Calculated properties

HSE06+D3 gives 9R-SiC a net magnetic moment μ of 0.00 Bohr magnetons per atom.

DFT-r2SCAN gives hexagonal Sr3EuSn12O16 (P-6, hexagonal) an enthalpy of formation of -1.82 eV per atom.

DFT-r2SCAN gives cubic Mn15RuN16 (Im-3m, cubic) an enthalpy of formation of -0.51 eV per atom.

DFT-r2SCAN gives Ti3SnO8 (P2) a volumetric mass density of 5.07 g/cm³, a decomposition energy (negative if stable) of 23 meV per atom and a cohesive energy Ec of 6.28 eV per atom.

DFT-HSE06 predicts that RbNa2Th6Mg8P8N6H (P3m1) has a calculated direct gap Eg^dir of 0.78 eV.

r2SCAN+rVV10 predicts that the (001) surface of La2Th (Immm) has a surface energy γ of 1.02 J/m2.

DFT-r2SCAN gives the (11-2) surface of MgRhSn2 (P21/c) a surface energy γ of 0.59 J/m2.

r2SCAN+rVV10 predicts that rhombohedral TlInSeS (R3m, rhombohedral) has a volumetric mass density of 7.08 g/cm³, a decomposition energy (negative if stable) of 18 meV per atom and a cohesive energy Ec of 3.37 eV per atom.

DFT-r2SCAN predicts that trigonal Rh3Ge2 (P-3m1, trigonal) has a cell volume per atom of 15.0 A^3/atom.

r2SCAN+rVV10 predicts that orthorhombic Ca2BiRu2O7 (Cmc21, orthorhombic) (remark: the magnetic order is undecided) has a site magnetic moment (max.) of 0.84 μ_B, a volume magnetization μ0M of 0.00 T, a magnitude of the spin polarisation P at the Fermi energy of 0.00 % and an energy of the lowest non-ferromagnetic order relative to the ferromagnetic state of -2 meV per magnetic atom.

RPBE gives monoclinic Ba2LaReO6(112) (C2/m, monoclinic) (remark: relaxed again into space group P-1) an E_ads of CO (RPBE) of -0.46 eV, an E_ads of H2O (RPBE) of -0.60 eV and a ΔE_CO* − ΔE_H2O* calculated with RPBE of 0.13 eV.

DFT-r2SCAN gives orthorhombic SmThGe2 (Amm2, orthorhombic) (remark: 4f moments left out) a net magnetic moment μ of 0.00 Bohr magnetons per atom.

r2SCAN+rVV10 predicts that triclinic Cs4MgS3 (P-1, triclinic) has a cell volume per atom of 34.2 A^3/atom.

DFT-r2SCAN predicts that the (11-20) surface of Zn7Be24GeTe32 (R3m) has a surface energy γ of 0.32 J/m2.

the study of doping limits (r2SCAN+rVV10, against HSE06's band edges) predicts that triclinic Tl2Hf2O5 (P-1, triclinic) has a p-type pinning level E_pin − E_VBM of 0.89 eV and an n-type doping limit below the CBM of 1.16 eV.

r2SCAN+rVV10 gives monoclinic ZrGe8Si3Se24(100) (C2, monoclinic) a surface energy γ of 0.50 J/m2.

r2SCAN+rVV10 gives Tl4In3AlS8 (P4/nbm) a cell volume per atom of 24.8 A^3/atom.

HSE06 with independent particles, at 589 nm predicts that ZnSe (P-3m1) (wavelength: 589) has an index of refraction at λ = 589 nm (HSE06, if hν is below the direct bandgap) of 2.15 and a birefringence Δn at 589 nm from the HSE06 band structure (for a photon energy below the direct gap) of 0.106.

DFT-HSE06 predicts that TiTaVCo3Sn2Bi (Cm) has a calculated band gap of 1.37 eV.

DFT-r2SCAN gives the point defect V_Hf (q = 0) in triclinic Hf12O23 (P1, triclinic) (Hf-rich) a formation energy of 5.20 eV.

DFT-HSE06 gives CdCN2 (R-3m) a calculated direct gap Eg^dir of 3.75 eV and a bandgap calculated with spin–orbit coupling (SOC) of 3.62 eV.

DD-RSH-CAM with spin-orbit coupling predicts that K6CdAs2Se (R-3m) has a calculated band gap of 2.22 eV.

DFT-r2SCAN gives monoclinic Cu4Si4As4SeS3(211) (Cm, monoclinic) (remark: may be polar) a surface energy γ of 0.69 J/m2.

DFT-r2SCAN predicts that hexagonal Sc2Os3Ga (P63/mmc, hexagonal) (remark: the magnetic order is undecided) has a site magnetic moment (max.) of 0.27 μ_B, a volume magnetization μ0M of 0.09 T, a magnitude of the spin polarisation P at the Fermi energy of 40 % and an energy of the lowest non-ferromagnetic order relative to the ferromagnetic state of 0.0 meV per magnetic atom.